{"compound": "AlCo", "space_group": "R-3m", "system": "(10-10)-oriented surface, 6.2 Å thin film", "method": "DFT (r2SCAN)", "remark": "doubtful: it includes the strain energy of another functional's geometry", "surface energy per unit area [J/m²]": 1.65}
{"compound": "AgLaOS", "space_group": "P4/nmm", "system": "(100)-oriented surface, 4.1 Å thin film", "method": "DFT-PBEsol", "remark": "doubtful: it includes the strain energy of another functional's geometry", "surface energy per unit area [J/m²]": 0.88}
{"compound": "ordered Sc0.5In0.5N", "space_group": "R-3m", "system": "(11-20)-oriented surface, 4.9 Å thin film", "method": "DFT (LDA)", "remark": "doubtful: it includes the strain energy of another functional's geometry", "surface energy per unit area [J/m²]": 2.61}
{"compound": "L10 NiPt", "space_group": "P4/mmm", "system": "(110) surface, 7.7 Å film", "method": "DFT-PBE", "surface energy per unit area [J/m²]": 2.02}
{"compound": "InScLa2O6", "space_group": "P21/c", "system": "(010)-oriented surface, 11.7 Å thin film", "method": "DFT-PBEsol", "surface energy per unit area [J/m²]": 1.10}
{"compound": "AlYN2", "space_group": "R3m", "system": "(11-20)-oriented surface, 6.8 Å thin film", "method": "DFT (r2SCAN)", "remark": "doubtful: it includes the strain energy of another functional's geometry", "surface energy per unit area [J/m²]": 0.91}
{"compound": "TiAl2", "space_group": "Fm-3m", "system": "(111)-oriented surface, 17.8 Å thin film", "method": "vdW-DF-cx", "remark": "doubtful: it includes the strain energy of another functional's geometry", "surface energy per unit area [J/m²]": 1.60}
{"compound": "CuHfGe", "space_group": "I4/mmm", "system": "(001)-oriented surface, 13.3 Å thin film", "method": "PET-OMat-S (machine-learned potential)", "surface energy per unit area [J/m²]": 1.57}
{"compound": "rock-salt HfN", "system": "(001)-oriented surface, 11.4 Å thin film", "method": "rVV10", "remark": "doubtful: it includes the strain energy of another functional's geometry", "surface energy per unit area [J/m²]": 1.70}
{"compound": "MoSiO4", "space_group": "Cmmm", "system": "(100)-oriented surface, 12.7 Å thin film", "method": "DFT-PBE", "surface energy per unit area [J/m²]": 0.98}
{"compound": "orthorhombic NiGe", "space_group": "Pnma", "system": "(010) surface, 3.5 Å film", "method": "DFT-PBE", "surface energy per unit area [J/m²]": 1.16}
{"compound": "VNa3O4", "space_group": "I-42m", "system": "(100)-oriented surface, 5.0 Å thin film", "method": "DFT-PBEsol", "surface energy per unit area [J/m²]": 0.69}